DFT results

HSE06 hybrid DFT predicts that Sr on Hf's site next to Ta on Hf's site in HfO2 (Pca21) (charge -2, spin 1/2, about C1 symmetry, nucleus: Sr with 8 O at 2.27 to 3.05 Å, part of the defect, 3.7 Å from the atom with the most spin) (remark: the electron may be partly the host's own; the sign means little, as η is near 1) has an electric quadrupole coupling constant of strontium-87 of -45.7 MHz and an asymmetry of the EFG tensor of 0.90.